DFT results

formula & space group & system & method & remark & result \\
\hline
Mg4Ir2GeSi & P-6m2 & - & DFT-PBEsol & - & mean density of states in a window of roughly ±0.4 eV centred on EF 0.278 states/eV per atom \\
Ag-Al-Sn compound Ag9Al2Sn & P4/mmm & neutral missing silver atom (site 3 of 4), 24-atom supercell, referenced to the pure elements & WC & doubtful: it includes the strain energy of another functional's geometry & defect formation energy 1.08 eV \\
Zr-Nb-Pd compound Zr2Nb2Pd & I4/mmm & (101) slab, 9.8 Å thin film & BEEF-vdW & - & mean density of states in a window of roughly ±0.2 eV centred on EF 1.110 states/eV per atom \\
TiV2MoO6 (titanium vanadium molybdenum oxide) & R3 & niobium substituting for titanium, site fraction 1/4 & DFT-r2SCAN & doubtful & total spin moment ms of the cell 9.002 μ_B; max. atomic spin moment ms 2.153 μ_B \\